Calculated properties

| crystal | symmetry | system | theory | local magnetic moment on Cd [Bohr magnetons] |
|---|---|---|---|---|
| nickel | Fm-3m | Cd impurity on the (100) surface, surface: vicinal (9 -1 1), unreconstructed, step direction: [011], terrace width: 11.0 Å, line density: 1 Cd per 7.3 Å of step, site: step foot, top layer, substituting Ni | PBEsol | 0.0 |